Computed values

Pt3NiGe2Si2 (Pm) (+1.5% shear strain between [010] and [100]) was studied in WC, where its calculated VBM–CBM gap equals 0.0 eV.